When the (211) surface of Sc2Ni2Sn intermetallic (P4/mbm, no. 127) (without spin polarization) is calculated with DFT-r2SCAN, the γ_surf is 1.4 J m-2.